DFT results

C2H6CsF2Ga (space group C2/c) by r2SCAN+rVV10 -> volume 13.0 Å³ per atom